Task: estimate the r2SCAN on HSE06 geometries result for Cu on Ge's site in diamond-cubic Ge (space group Fd-3m) (at the measured lattice, charge -2, spin 1/2, about Cs symmetry, nucleus: Ge with 4 Ge at 2.45 to 2.46 Å, 2.46 Å from the atom with the most spin, mean of 2 alike) (remark: probably depends on the cell's size; sensitive to the k-mesh; the isotropic part lacks core polarization).
Answer: a_iso(⁷³Ge) -7.69 MHz and ⁷³Ge dipolar hyperfine constant T (A∥ = a_iso + 2T) -1.45 MHz